Formula; Symmetry; Functional; Result
TiRuO3; R-3, rhombohedral; PBEsol; "crystal density 6.42 g/cm³; energy above the convex hull of competing phases 276 meV per atom"
Ni5PtZn2; P-4m2; r²SCAN; "crystal density 10.94 g/cm³; energy above the convex hull of competing phases 49 meV per atom; cohesive energy (E_coh) 4.16 eV/atom; total density of states (TDOS) at EF 0.73 per eV per atom"
CuMg3AlTe5; C222, orthorhombic; r²SCAN+rVV10; "crystal density 4.34 g/cm³; energy above the convex hull of competing phases 19 meV per atom; cohesive energy (E_coh) 3.34 eV/atom"
Y2Pd; Pnma; PBEsol; "crystal density 6.43 g/cm³; energy above the convex hull of competing phases -4 meV per atom; total density of states (TDOS) at EF 1.11 per eV per atom"